HSE06 predicts that the (001) surface of KHfO3 (C2/c) (8.3 Å film) has a calculated energy gap of 4.54 eV.
TM predicts that a neutral La vacancy in La2Au4GaSi3 (P-4m2) (30-atom cell, from the pure elements) (remark: doubtful: it includes the strain energy of another functional's geometry) has an E_form of 5.17 eV.
LDA predicts that selenium on the chlorine site (Se_{Cl}) in monoclinic MgO8Cl2 (P21/c) (1 in every 8 substituted) has a calculated largest energy gap near the Fermi level of 4.151 eV and a calculated energy separation between the highest filled and lowest empty states of 0.202 eV.
r²SCAN+SOC predicts that Bi substituting for Te in Cu2CdSiS2Te2 (Fmm2) (1 in 8) (remark: doubtful: it includes the strain energy of another functional's geometry) has a ΔE_sub of 1.50 eV.
r2SCAN predicts that Ca substituting for La in La2Ni2GeAs (P-6m2) (1 in 8) has a mean density of states in a window of roughly ±0.4 eV centred on E_F of 0.669 states/eV per atom.
MACE-MPA-0 (machine-learned potential) gives monoclinic ordered Sr0.75Ca0.25O3 (C2) an isotropic aggregate V_S of 2.434 km s⁻¹ and a θ_D^el of 336.2 K.
PBEsol gives manganese on the nickel site (Mn_{Ni}) (next to 5 Co, 2 Fe and 5 Ni) in monoclinic Fe2Co3Ni4 (C2/m) (1 in every 16 substituted) a ΔE_sub of 0.38 eV.
B3LYP gives monoclinic ordered Hf0.25Zr0.75S2 (P2/m) a calculated largest energy gap near the Fermi level of 2.162 eV and a calculated energy separation between the highest filled and lowest empty states of 2.162 eV.